First-principles data

Formula & Space group & System & Method & Work function φ [eV] \\
\hline
MgYSc4 & P4/mmm & (110) surface, 9.4 Å film & r²SCAN+D3(BJ)+SOC & 2.98 \\
Ba2Cd & I4/mmm & (110) surface, 14.8 Å film & r²SCAN+SOC & 2.48 \\